triclinic Na$_{2}$CrCl$_{2}$F$_{2}$ [P$\bar{1}$] / r2SCAN+U / magnetic moment 0.00 μB per atom
Ca6Si2ON [Fm-3m] / r2SCAN / n(Si 3p) per atom summed over filled states 4.2 / occupied Si 3p band centre relative to E$_{F}$ -0.76 eV / n(O 2p) per atom summed over filled states 5.4 / occupied O 2p band centre relative to E$_{F}$ -3.94 eV / n(N 2p) per atom summed over filled states 4.9 / occupied N 2p band centre relative to E$_{F}$ -1.57 eV
monoclinic Si$_{2}$O$_{3}$(OH)$_{2}$ [C2] / HSE06 / calculated energy gap 7.58 eV
Ba6YCu3O11 [Cm] / r2SCAN / n(O 2p) per atom summed over filled states 5.2 / barycentre of the filled part of the O 2p band referenced to the valence band edge E$_{v}$ -1.97 eV